Calculated properties

According to DFT (LDA), a neutral Br vacancy defect in TlGeF$_2$Br (No. 2) (pure-element reservoirs, 30-atom supercell) (remark: doubtful: it includes the strain energy of another functional's geometry) has a defect formation energy of 3.47 eV.

At the DFT (r2SCAN) level, a neutral Pt vacancy defect (site 3 of 4) in Pt$_9$ZnSn$_2$ (No. 123) (supercell of 24 atoms) shows a mean outward shift of the defect site's first shell of neighbours of -0.027 Å and a largest shift of a host atom of 0.051 Å.

At the DFT (r2SCAN) level, Mg3TaTi2Os6 (Cmmm) shows a density of 13.72 g/cm³, a mean distance to the nearest neighbour of 2.661 Å, a lattice constant a of 4.403 Å, a lattice constant b of 13.21 Å, a lattice constant c of 6.205 Å and a mean distance from Ta to its 8 nearest neighbours of 2.666 Å.

According to DFT-PBEsol, the (100) surface of Co3Ni (I4/mmm) (3.5 Å film) (remark: doubtful) has a spin polarisation near the Fermi level of -65.48 %.

At the DFT-PBEsol level, the (10$\bar{1}$0) face of La$_3$AgAl$_3$Ge$_2$ (No. 189) (slab thickness = 18.9 Å) shows a density of states within about 0.2 eV of the Fermi level of 0.484 states/eV per atom.

According to PET-OMat-S (machine-learned potential), In2Al3N5 (C2) has a volume of 12.5 Å³ per atom.

At the r2SCAN+SOC level, a neutral As antisite on the Sn site (site 3 of 3) in Ba$_2$Au$_3$Sn$_4$As (No. 115) (pure-element reservoirs, 30-atom supercell) (remark: doubtful: it includes the strain energy of another functional's geometry) shows a defect formation energy of 0.27 eV.

When undoped MgWO4 (wolframite, P2/c) is measured, the band gap is 4.06 eV (direct, optical absorption). At the HSEsol level, an Ir atom occupying a W lattice site in wolframite-type MgWO$_4$ (No. 13) (substituted fraction x = 1/8) shows a calculated widest gap near the Fermi level of 2.308 eV, a calculated gap between filled and empty levels of 2.308 eV and a net spin moment of the cell of 3 μB.

According to rVV10, a Si atom occupying an As lattice site in AsOF (No. 33) (substituted fraction x = 1/8) has a net spin moment of the cell of 1 μB and a largest spin moment on one atom of 0.146 μB.

At the hybrid DFT (HSE06) level, Pd$_5$Se$_4$ (No. 14) (remark: doubtful: it includes the strain energy of another functional's geometry) shows an energy of formation of -0.40 eV per atom.

At the LMBJ level, Sr$_3$CaGe$_2$S$_8$ (No. 5) shows a hole mass (harmonic mean over directions) of 1.136 m_e.

At the hybrid DFT (HSE06) level, CsMo$_3$S$_3$ (No. 176) (remark: doubtful: it includes the strain energy of another functional's geometry) shows an energy of formation of -0.92 eV per atom.

According to TM, the (110) surface of PtZnIn (F-43m) (10.9 Å film) (remark: doubtful: it includes the strain energy of another functional's geometry) has a surface energy of 1.17 J/m².

At the DFT (r2SCAN) level, the (010) surface of BaCaNi (P21/m) (8.3 Å film) shows a mean distance to the nearest neighbour of 2.687 Å, a distance between the film's outermost nuclei of 6.686 Å and a shortest distance between two atoms of 2.269 Å.

According to DFT (r2SCAN), the (010) face of InGa$_3$PSb$_3$ (No. 1) (slab thickness = 4.3 Å) has a calculated smallest direct gap of 1.683 eV.

According to DFT (r2SCAN), a Cl atom occupying a N lattice site in Mn$_7$PdN$_2$ (No. 123) (substituted fraction x = 1/8) (remark: doubtful) has a net spin moment of the cell of 102.7 μB.

According to DFT (r2SCAN), a Cl atom occupying a N lattice site (next to 3 Mo and 3 V) in V$_3$Mo$_5$N$_8$ (No. 164) (substituted fraction x = 1/16) has a lattice constant a of 5.718 Å, a lattice constant c of 5.551 Å, a mean distance from the doped site to its 6 nearest neighbours of 2.385 Å and a change in volume per atom of 3.841 %.

At the DFT (r2SCAN) level, Hf substituting for Sc in CrB-type ScSi (Cmcm) (1 in 14) shows a substitution energy of 0.15 eV.

According to r2SCAN+SOC, the (100) face of LaRh$_2$P$_2$ (No. 139) (slab thickness = 8.3 Å) has a density of states within about 0.2 eV of the Fermi level of 0.550 states/eV per atom.

At the r2SCAN+D3(BJ) level, a sheet of LaHCl2 (R3m) (3 layers) (remark: doubtful) shows an ionization potential of 7.91 eV.

At the DFT-PBEsol level, a (110)-oriented film of Au$_2$Al (film thickness ~8 Å) shows a density of states within about 0.2 eV of the Fermi level of 0.346 states/eV per atom.

According to hybrid DFT (HSE06), a neutral O vacancy defect in Ag$_2$PO$_4$ (No. 139) (pure-element reservoirs, 28-atom supercell) (remark: doubtful: it includes the strain energy of another functional's geometry) has a defect formation energy of 0.86 eV.

At the DFT (r2SCAN) level, In substituting for Sb in Cu3SbS4 (Pmn21) (1 in 4) shows a substitution energy of -1.39 eV.

According to r2SCAN50, a Cd atom occupying a Ga lattice site (site 2 of 3) in Ga$_3$Al$_3$AsSb$_5$ (No. 156) (substituted fraction x = 1/12) has a calculated gap between filled and empty levels of 0.000 eV.